α-PbO2-type germanium dioxide, [001]–[010] shear strain: +5.4% | PBEsol | minimum optical phonon frequency ω_min at the Γ point (imaginary modes negative) 173.7 cm^-1
Ir1 Li1 S2 (space group No. 164) | WC | cell volume per atom 15.7 A^3/atom